First-principles data

amorphous GeO2 network, reaction Ge-O + NH3 → Ge-NH2 + H-O of one molecule with one Ge-O bond, a single typical 1.77 Å bond between the attacked Ge (bound to 4 O) and the leaving O (bound to 2 Ge, bond angle 113°)
functional: transition-state theory on r2SCAN+rVV10
remark: not checked against measurements; a learned potential made the glass; other bonds change too; may be several orders of magnitude too high; the attacked bond doesn't fully break; no tunnelling or back reaction
decadic logarithm of the rate in s⁻¹, normalised per bond, with the dissolved molecules in equilibrium with 1 bar of gas at 25 °C: -22.0

a-In-Zn-O (cation ratio In:Zn = 5:1), O atom (bonded to 4 In; 3.51 Å from the defect) at an O vacancy with one H 3.4 Å away (charge -1; as H on metal; the missing O was bonded to 3 In and 1 Zn; the metals nearest to the vacant site are In at 1.7 Å, In at 2.0 Å, In at 2.4 Å, In at 2.5 Å and Zn at 3.7 Å)
functional: LAK on r2SCAN geometries
remark: such values missed their lab check; a learned potential made the glass; the structure isn't a minimum in HSE06; it may ionize in a larger cell; metals trap two of the electrons, and in HSE06 such forms are almost never as stable as charge +1
oxygen-17 quadrupolar coupling C_Q: 2.56 MHz

a Si vacancy with added H near the interface of HfSiO4 on Si(001), 3.1 Å into the Si from interface 1, the upper (001) face of Si against HfSiO4
functional: HISS
remark: one site in one model; its depth differs with its charge; the same calculation in HSE06 missed its lab check
Fermi energy relative to the Si VBM at which charge states +1 and 0 are equally stable: 0.37 eV

the reaction Ru(C2H5)Cp(CO)2* + H* → RuCp(CO)2* + C2H6* on Ru(10-15) precovered with 11.8 H per nm², 1.69 nm² cell
functional: harmonic transition-state theory on r2SCAN+rVV10//rev-vdW-DF2
remark: the same calculation in rev-vdW-DF2 missed its lab check on clean surfaces' barriers; may be too fast, as any rise to the separated fragments isn't counted
log10(k_f/s⁻¹) at 200 °C, per site at unit coverages: -2.2
log10(k_f/s⁻¹) at 300 °C, per site at unit coverages: 0.6
log10(k_f/s⁻¹) at 400 °C, per site at unit coverages: 2.5

clean (10-10)-oriented AlN surface, C atom (in C4F3; bonded to F and C, and to N of the surface) of reacted hexafluorobutadiene (split into 3 × F (on Al) and C4F3 (on Al and N)), θ = 1.08 nm⁻²
functional: r2SCAN on r2SCAN+rVV10 geometries
remark: other products may be lower
ground-state q_Bader(C): 1.49 e

a shorted capacitor of polar (Pca21) ZrO2 (001) between Ru(0001) electrodes, 8 cation planes thick, hcp Ru strained to fit the film, abrupt single-domain model, polarization counted from cubic fluorite
functional: PBEsol with a finer k-mesh on r2SCAN+rVV10 geometries
remark: the same calculation in r2SCAN+rVV10 missed its lab check; the electrode is strained by up to 5.5%; includes any change in the interface's bonding
electron barrier with polarization pointing away from the electrode minus that with it pointing toward the electrode: -0.45 eV

the fourth transition state in the aqueous cleavage of the Si-O bond of Si-OH at a bridgehead of the cage Si(OSiH2O)3SiH (a cluster model of SiO2) by water, 3 further explicit waters, in pure water, associative path; at this point: Si-O breaks
functional: ωB97M-V/SMD//B3LYP-D4
WBI(Si–O_leaving): 0.27
central Si atomic charge (IAO): 1.88 e
IAO charge q(O) of the leaving atom: -0.74 e

amorphous In-Ga-Zn oxide (In:Ga:Zn = 3:2:1), In atom (bonded to 5 O and 1 H; to 5 O without the defect; 1.85 Å from the defect) at interstitial H (charge -1; as H on metal; nearest metals Zn at 1.8 Å, In at 1.8 Å, In at 2.7 Å, Zn at 3.3 Å and Zn at 3.3 Å)
functional: r²SCAN
remark: not checked against measurements; a learned potential made the glass; usually not the lowest form at this charge; without the cell's charged background, about 0.2 eV higher per unit of positive charge; with the core hole its sign may differ
ΔE_B(In 1s, initial state) with respect to the pristine-film In average: 0.12 eV
initial-state indium 1s core-electron binding energy minus that of the same atom without the defect: -0.20 eV

α-cristobalite SiO2(101) with 4.9 single silanols per nm², band of the antisymmetric Si-O stretch of O bonded to two Si (one mode per cell) at the reacting site after the step O-H* + SiMe3(NMe2) → O-SiMe3* + HNMe2, 1.6 nm² cell
functional: rev-vdW-DF2
remark: not checked against measurements; the product may have lower forms
I_IR per cell (E ⊥ surface): 310 km/mol

surface-hydroxylated m-HfO2(-111) (2.3 OH_t and 2.3 OH_br per nm²), C atom (bonded to N and 3 C; one of 2 alike) of intact adsorbed W(NtBu)2(NMe2)2, θ = 0.57 nm⁻²
functional: PBEsol ΔSCF on r2SCAN+rVV10 geometries
remark: not checked against measurements; at best metastable, as a reacted form is lower
core-level C 1s binding-energy shift (relative to C bonded to N and 3 C in gaseous W(NtBu)2(NMe2)2): 0.07 eV

diamond (C), substitutional Re impurity (Re_C), charge 0, spin 1/2, about D2d symmetry, nucleus: C with 4 C at 1.52 to 1.55 Å, 3.93 Å from the atom with the most spin, mean of 4 alike
functional: r2SCAN on HSE06 geometries
remark: in a test radical the isotropic part was over 25% off the all-electron value
isotropic ¹³C hyperfine coupling constant: 4.77 MHz
¹³C anisotropic hyperfine parameter b (A∥ = a + 2b): 0.86 MHz

amorphous Ga-Zn oxide (Ga:Zn = 5:1), O atom (bonded to 3 Ga and 1 Zn; 2.39 Å from the defect) at an O vacancy holding one H (charge +1; as H on metal; the missing O was bonded to 3 Ga; nearest metals Ga at 1.7 Å, Ga at 2.7 Å, Ga at 2.8 Å, Ga at 3.1 Å and Ga at 3.4 Å)
functional: HSE06 on r2SCAN geometries
remark: such values missed their lab check; a learned potential made the glass
oxygen-17 quadrupolar coupling C_Q: 4.71 MHz

a-Ga-Zn-O (cation ratio Ga:Zn = 1:2), Zn atom (bonded to 4 O; 3.82 Å from the defect) at interstitial H (charge -1; as a hydroxyl; nearest metals Zn at 2.4 Å, Zn at 2.4 Å, Ga at 2.5 Å, Zn at 2.9 Å and Zn at 3.1 Å)
functional: HSE06 on r2SCAN geometries
remark: such values missed their lab check; a learned potential made the glass; metals trap two of the electrons, and in HSE06 such forms are almost never as stable as charge +1; includes a lasting rearrangement of the glass; the sign means little, as η is near 1
⁶⁷Zn quadrupole coupling constant (C_Q): -17.2 MHz

amorphous mixed oxide of indium, gallium and zinc in the atomic proportions 1:2:1, O atom (bonded to 2 In and 1 Ga; 2.93 Å from the defect) at interstitial H (charge -1; as H on metal; nearest metals Ga at 1.5 Å, Ga at 2.6 Å, Ga at 2.8 Å, Ga at 3.4 Å and Zn at 3.4 Å)
functional: HSE06 on r2SCAN geometries
remark: such values missed their lab check; a learned potential made the glass; usually not the lowest form at this charge; includes a lasting rearrangement of the glass; the sign means little, as η is near 1
oxygen-17 quadrupolar coupling C_Q: 4.37 MHz

Si0.5Ge0.5(100)-p(2×2) (clean, asymmetric-dimer model), surface Si atom (bonded to 2 Si and Ge, and to C of the adsorbate; 0.6 Å below the adsorbate-free surface's top heavy atom) beside intact adsorbed Ru(EtCp)2, θ = 0.82 nm⁻²
functional: PBEsol ΔSCF on r2SCAN+rVV10 geometries
remark: its lab check passed, but had no case like this; one random arrangement of the alloy; partly dissociated, with a bond stretched by over 18%
Si 2p3/2 core-level binding energy (CLBE, from the surface's pre-adsorption vacuum level, aligned to one measured peak): 104.45 eV
Si 2p3/2 CLS relative to the substrate component: 0.16 eV

single S-for-Ru substitution 2.1 Å under the mixed Al–Ru termination of RuAl(110)
functional: rev-vdW-DF2
remark: this method missed its lab check on pure metals
formation energy of substitutional S on the Ru site relative to H2S(g) − H2(g) and Ru(s): 0.61 eV
segregation energy E_seg with respect to the same type of site at a depth of 4.2 Å (negative if this site is favoured): -0.61 eV